Calculated properties

transition-state theory on rev-vdW-DF2//r²SCAN+rVV10 predicts that the reaction MoOF4 → MoOF3* + F* at a full inhibitor layer of (dimethylamino)trimethylsilane (bound by SiMe3(NMe2) + H* → SiC3H9* + C2H7N; 2.8 per nm²) on amorphous SiO2 with 4.1 OH per 100 Å² of surface (10 Pa gas pressure, 1.45 nm² cell) (remark: not checked against measurements; a product has no bond to the surface, and might desorb; an unconfirmed saddle; one patch of a glass that a learned potential made; the product can fall back, so it assumes a further step that takes 1 s; the slab has a lower form; with estimated vibrations) has a log10 of the net rate per site in s⁻¹ at 250 °C, for this reaction in the absence of competing ones of -10.8, a log10 of the net rate per site in s⁻¹ at 400 °C, for this reaction in the absence of competing ones of -10.9 and a log10 of the net rate per site in s⁻¹ at 550 °C, for this reaction in the absence of competing ones of -11.5.
DFT-PBEsol predicts that carbon at the coincidence-lattice interface of rhodium (111) with the tantalum-terminated (0001) face of WC-type TaN (solute coverage 1 atom per 1.00 nm², 16:13 coincidence cell, 13.9° rotation, TaN strained 1.5% and 1.5%) (remark: the same calculation in r2SCAN missed its lab check; an idealized interface, with no sites tried inside the TaN; the conductor would break within itself first) has a Rice-Wang embrittlement energy per solute atom, signed negative for embrittlers and positive for cohesion enhancers, solute ending up on the TaN fracture surface of -0.36 eV.